DFT results

crystal, space group, case, method, result
Fe8SbAs2P, Imm2, -, SevenNet-l3i5 (machine-learned potential), highest Γ-point phonon frequency of the simulation cell 355.6 1/cm; enthalpy of mixing ΔH_mix from the Imma end members Fe4SbAs and Fe4AsP 10.41 meV/atom
YNi2Zn, P63/mmc, -, r2SCAN meta-GGA, average volume per atom 16.2 A^3/atom
tetragonal WNi, P4/mmm, at the lattice parameters of WIr, OFR2, computed band gap Eg 0.00 eV
monoclinic WTlOBr4, C2/m, -, r2SCAN+rVV10, electronic DOS in a window of about ±0.4 eV centered on the Fermi energy 0.570 states/eV per atom